Compound; Symmetry; Case; Theory; Remark; Result
vacant In site in freestanding monolayer InSe; -; -; r²SCAN+rVV10 + SOC; "a lower state was found; such values missed their lab check"; "(+2/+1) level relative to the valence band maximum -0.71 eV; (+2/+1) level's depth below the conduction band minimum 2.76 eV; (+2/+1) charge transition level relative to the vacuum level -6.96 eV"
V_W vacancy in freestanding 1L-WS2 (2H phase) at biaxial strain ε = +2% (tensile); -; -; r²SCAN+rVV10; such values missed their lab check; "(−1/−2) level relative to the valence band maximum 1.80 eV; (−1/−2) level's depth below the conduction band minimum -0.33 eV; (-1/-2) charge transition level relative to the vacuum level -4.02 eV"
h-BN; P63/mmc; interstitial Mo; HSE06 hybrid DFT; "a lower state may be missing; less sure for a partly filled d or f shell; the host's gap may be too narrow; this method missed its lab check"; "(+2/+1) level relative to the valence band maximum 1.07 eV; (+2/+1) level's depth below the conduction band minimum 4.45 eV; (+1/0) level relative to the valence band maximum 2.74 eV; (+1/0) level's depth below the conduction band minimum 2.77 eV"
β-Si3N4; P6_3/m, hexagonal; N(i) center, lowest-energy configuration for each charge state; DD-r²SCAN; not checked against measurements; "(0/−1) level relative to the valence band maximum 2.70 eV; pressure coefficient of the (0/-1) transition level relative to the valence band maximum -25 meV/GPa; shift per unit pressure of the (0/-1) trap depth measured from the conduction band edge, EC − ET 39 meV/GPa"
additional Ga atom in porous low-k organosilicate (SiCOH) containing two CH3 groups for every three Si; -; mean of per-cell minimum-energy sites; r2SCAN meta-GGA; "not checked against measurements; the glass is a bond-switching model"; (+1/0) level relative to the valence band maximum 4.15 eV
monoclinic InGaZnO4; P2/m, monoclinic; Co(Ga) center, cation-ordered structure, total magnetic moment 3 μB for q = +1 and 4 μB for q = 0; HISS; "the spin is unsure; this method missed its lab check"; "(+1/0) level relative to the valence band maximum 0.54 eV; (+1/0) level's depth below the conduction band minimum 3.50 eV"
corundum (Al2O3); -; Rh(Al) center, total spin moment of 1 μB in the -3 charge state and 0 μB in the -4 charge state; HISS; "one charge is never the lowest (negative U); an unsure charge correction; this method missed its lab check"; "(−3/−4) level relative to the valence band maximum 8.35 eV; (−3/−4) level's depth below the conduction band minimum 1.09 eV"
Si; -; Be(i) center, total spin moment of 0 μB in the +2 charge state and 1 μB in the +1 charge state; HSE06 hybrid DFT; -; "(+2/+1) level relative to the valence band maximum 0.40 eV; (+2/+1) level's depth below the conduction band minimum 0.73 eV"
ferroelectric LiTaO3; R3c; interstitial Ar; r²SCAN with HSE06 band edges; "the carriers may be the host's own; a lower state may be missing; the guest may have taken a host atom's site; the host's gap is unsure; the carriers probably lie mostly on the host's atoms"; "(+3/+2) level relative to the valence band maximum 1.42 eV; (+3/+2) level's depth below the conduction band minimum 4.02 eV; (+2/0) level relative to the valence band maximum 1.69 eV; (+2/0) level's depth below the conduction band minimum 3.75 eV"
C-type Y2O3; -; As(Y) center, Wyckoff 8a site, 6-fold coordinated by O, mean neighbour distance 2.28 Å; HSE06 hybrid DFT; the host's gap may be too narrow; "(+2/0) level relative to the valence band maximum 2.46 eV; (+2/0) level's depth below the conduction band minimum 3.20 eV; (0/−2) level relative to the valence band maximum 4.44 eV; (0/−2) level's depth below the conduction band minimum 1.21 eV"
interstitial tungsten embedded within a suspended 2H-phase WSe2 monolayer subjected to 4% equibiaxial tension; -; -; r²SCAN+rVV10 + SOC; "the same atoms are lower as another defect; such values missed their lab check"; "(0/−1) level relative to the valence band maximum 1.15 eV; (0/−1) level's depth below the conduction band minimum -0.19 eV; (0/-1) charge transition level relative to the vacuum level -4.11 eV"
a vacancy of Sn in free-standing monolayer SnO; -; -; dielectric-dependent range-separated hybrid r²SCAN; such values missed their lab check; "(+1/0) level relative to the valence band maximum 1.19 eV; (+1/0) level's depth below the conduction band minimum 4.43 eV; (+1/0) charge transition level relative to the vacuum level -5.87 eV; (0/−1) level relative to the valence band maximum 2.05 eV; (0/−1) level's depth below the conduction band minimum 3.57 eV; (0/-1) charge transition level relative to the vacuum level -5.01 eV"